Computed values

compound & symmetry & theory & result \\
\hline
tetragonal ordered LaGa0.8Al0.2 & #123 & r2SCAN & ε2 at 0.5 eV excluding the intraband (Drude) term 4.8; ε2 at 0.75 eV excluding the intraband (Drude) term 25; ε2 at 1 eV excluding the intraband (Drude) term 46; ε2 at 1.25 eV excluding the intraband (Drude) term 54; ε2 at 1.5 eV excluding the intraband (Drude) term 44; ε2 at 2 eV excluding the intraband (Drude) term 23 \\
orthorhombic Ti2NbC3 & #62 & r2SCAN & ε2 at 0.5 eV excluding the intraband (Drude) term 24; ε2 at 0.75 eV excluding the intraband (Drude) term 10; ε2 at 1 eV excluding the intraband (Drude) term 8.5; ε2 at 1.25 eV excluding the intraband (Drude) term 8.0; ε2 at 1.5 eV excluding the intraband (Drude) term 8.1; ε2 at 2 eV excluding the intraband (Drude) term 10 \\
Pt3In7 & Im-3m & r2SCAN & ε2 at 3 eV excluding the intraband (Drude) term 16; ε2 at 5 eV excluding the intraband (Drude) term 6.1 \\
rhombohedral Ni2Pd2Zn3 & #166 & r2SCAN & ε2 at 3 eV excluding the intraband (Drude) term 10; ε2 at 5 eV excluding the intraband (Drude) term 5.8 \\
Ho2Ni12P7 & P-6 & r2SCAN & ε2 at 0.5 eV excluding the intraband (Drude) term 92; ε2 at 0.75 eV excluding the intraband (Drude) term 48; ε2 at 1 eV excluding the intraband (Drude) term 41; ε2 at 1.25 eV excluding the intraband (Drude) term 29; ε2 at 1.5 eV excluding the intraband (Drude) term 20; ε2 at 2 eV excluding the intraband (Drude) term 14 \\
cubic TiCoPtZn & #216 & r2SCAN & ε2 at 3 eV excluding the intraband (Drude) term 19; ε2 at 5 eV excluding the intraband (Drude) term 9.2 \\
tetragonal Sc5SiS4 & #87 & r2SCAN & ε2 at 3 eV excluding the intraband (Drude) term 6.9; ε2 at 5 eV excluding the intraband (Drude) term 5.3 \\
BaYAuSi3 & Fmmm & r2SCAN & ε2 at 0.5 eV excluding the intraband (Drude) term 23; ε2 at 0.75 eV excluding the intraband (Drude) term 16; ε2 at 1 eV excluding the intraband (Drude) term 15; ε2 at 1.25 eV excluding the intraband (Drude) term 16; ε2 at 1.5 eV excluding the intraband (Drude) term 14; ε2 at 2 eV excluding the intraband (Drude) term 19 \\